Computed values

We ran r2SCAN+rVV10 on polar orthorhombic (Pca21) Hf0.75Zr0.25O2 with Ga on 6.25% of the cation sites and compensating vacancies on 1.56% of the O sites (zero stress, single Hf23Zr7Ga2O63 SQS, single domain, axis 1 ∥ long axis, axis 3 ∥ P (fluorite reference)) (remark: not checked against measurements) and found that its elastic constant C44 is 80 GPa, its elastic constant C55 is 72 GPa and its elastic constant C66 is 112 GPa.

When polar orthorhombic (Pca21) HfO2 with Ca on 3.12% of the cation sites and compensating vacancies on 1.56% of the O sites ((001) film, +2% biaxial strain, Hf31CaO63 SQS cell, single domain, axis 1 = long axis, axis 3 ∥ P (fluorite reference)) is calculated with r2SCAN (remark: not checked against measurements), the elastic constant C44 is 84 GPa, the elastic constant C55 is 57 GPa and the elastic constant C66 is 99 GPa.

We ran PBEsol on orthorhombic (oIII, Pca2_1) Hf0.5Zr0.5O2 with 1.56% of its oxygen sites left vacant without charge compensation ((001) film, +2% biaxial strain, Hf16Zr16O63 SQS cell, single domain, axis 1 = long axis, axis 3 ∥ P (fluorite reference)) (remark: not checked against measurements) and found that its elastic constant C44 is 82 GPa, its elastic constant C55 is 72 GPa and its elastic constant C66 is 106 GPa.

When ZrO2 (Pca2₁) doped with Si at 6.25% of the cation sublattice ((001) film, -2% biaxial strain, Zr30Si2O64 SQS cell, single domain, axis 1 = long axis, axis 3 ∥ P (fluorite reference)) is calculated with LDA (remark: not checked against measurements), the elastic constant C44 is 78 GPa, the elastic constant C55 is 62 GPa and the elastic constant C66 is 116 GPa.

We ran HSE06 on Y-doped polar orthorhombic (Pca2_1) Hf0.5Zr0.5O2 with Y on 6.25% of cation sites, compensating vacancies on 1.56% and uncompensated vacancies on 3.12% of the O sites (zero stress, single Hf15Zr15Y2O61 SQS, single domain, axis 1 ∥ long axis, axis 3 ∥ P (fluorite reference)) (remark: not checked against measurements) and found that its elastic constant C44 is 84 GPa, its elastic constant C55 is 71 GPa and its elastic constant C66 is 109 GPa.

When polar orthorhombic (Pca21) ZrO2 with La on 3.12% of the cation sites and F on 1.56% of the anion sites (stress-free, one quasi-random Zr31LaO63F cell, single domain, axis 1 the long one and 3 along the polarization as counted from fluorite) is calculated with r2SCAN (remark: not checked against measurements), the elastic constant C44 is 84 GPa, the elastic constant C55 is 78 GPa and the elastic constant C66 is 114 GPa.

We ran HSE06 on polar orthorhombic (Pca21) Hf0.25Zr0.75O2 with Gd on 12.5% of the cation sites and compensating vacancies on 3.12% of the O sites (zero stress, single Zr21Hf7Gd4O62 SQS, single domain, axis 1 ∥ long axis, axis 3 ∥ P (fluorite reference)) (remark: not checked against measurements; the polar phase is strongly distorted; a more distorted form of the stress-free polar phase is lower; linear only in small strains) and found that its elastic constant C44 is 47 GPa, its elastic constant C55 is 41 GPa and its elastic constant C66 is 58 GPa.

We ran r2SCAN on polar orthorhombic (Pca21) Hf0.5Zr0.5O2 with S on 6.25% of the anion sites (stress-free, one quasi-random Hf16Zr16O60S4 cell, single domain, axis 1 the long one and 3 along the polarization as counted from fluorite) (remark: not checked against measurements) and found that its elastic constant C44 is 53 GPa, its elastic constant C55 is 81 GPa and its elastic constant C66 is 123 GPa.

We ran r2SCAN+rVV10 on polar orthorhombic (Pca21) ZrO2 with Ga on 6.25% of the cation sites and compensating vacancies on 1.56% of the O sites ((001) film at +1% biaxial strain, one quasi-random Zr30Ga2O63 cell, single domain, axis 1 the long one and 3 along the polarization as counted from fluorite) (remark: not checked against measurements) and found that its elastic constant C44 is 70 GPa, its elastic constant C55 is 52 GPa and its elastic constant C66 is 86 GPa.

We ran LDA on polar orthorhombic (Pca21) HfO2 with Y on 12.5% of the cation sites and compensating vacancies on 3.12% of the O sites, with the dopants clustered on neighbouring sites (stress-free, Hf28Y4O62 cell, single domain, axis 1 the long one and 3 along the polarization as counted from fluorite) (remark: not checked against measurements) and found that its elastic constant C44 is 78 GPa, its elastic constant C55 is 71 GPa and its elastic constant C66 is 104 GPa.

When polar orthorhombic (Pca21) Hf0.5Zr0.5O2 with Er on 12.5% of the cation sites and compensating vacancies on 3.12% of the O sites (zero stress, single Hf14Zr14Er4O62 SQS, single domain, axis 1 ∥ long axis, axis 3 ∥ P (fluorite reference)) is calculated with LDA (remark: not checked against measurements), the elastic constant C44 is 69 GPa, the elastic constant C55 is 68 GPa and the elastic constant C66 is 97 GPa.

We ran PBEsol on polar orthorhombic (Pca21) HfO2 with Ca on 6.25% of the cation sites and compensating vacancies on 3.12% of the O sites (zero stress, single Hf30Ca2O62 SQS, single domain, axis 1 ∥ long axis, axis 3 ∥ P (fluorite reference)) (remark: not checked against measurements) and found that its elastic constant C44 is 83 GPa, its elastic constant C55 is 76 GPa and its elastic constant C66 is 109 GPa.

We ran PBEsol on polar orthorhombic (Pca21) Hf0.5Zr0.5O2 with Ba on 9.38% of the cation sites and compensating vacancies on 4.69% of the O sites (stress-free, one quasi-random Zr15Hf14Ba3O61 cell, single domain, axis 1 the long one and 3 along the polarization as counted from fluorite) (remark: not checked against measurements; a more distorted form of the stress-free polar phase is lower) and found that its elastic constant C44 is 70 GPa, its elastic constant C55 is 54 GPa and its elastic constant C66 is 65 GPa.

When Ga/Ta co-substituted Pca2₁ ZrO2 (Ga on 6.25% of cation sites, Ta on 6.25% of cation sites) (zero stress, single Zr28Ga2Ta2O64 SQS, single domain, axis 1 ∥ long axis, axis 3 ∥ P (fluorite reference)) is calculated with PBEsol (remark: not checked against measurements), the elastic constant C44 is 75 GPa, the elastic constant C55 is 72 GPa and the elastic constant C66 is 107 GPa.

We ran LDA on Gd,F-codoped polar orthorhombic ZrO2 (Pca2₁) with Gd on 3.12% of cation sites and F on 1.56% of anion sites (zero stress, single Zr31GdO63F SQS, single domain, axis 1 ∥ long axis, axis 3 ∥ P (fluorite reference)) (remark: not checked against measurements) and found that its elastic constant C44 is 85 GPa, its elastic constant C55 is 91 GPa and its elastic constant C66 is 126 GPa.

When polar orthorhombic (Pca21) HfO2 with Lu on 12.5% of the cation sites and compensating vacancies on 3.12% of the O sites (zero stress, single Hf28Lu4O62 SQS, single domain, axis 1 ∥ long axis, axis 3 ∥ P (fluorite reference)) is calculated with r2SCAN+rVV10 (remark: not checked against measurements), the elastic constant C44 is 80 GPa, the elastic constant C55 is 62 GPa and the elastic constant C66 is 108 GPa.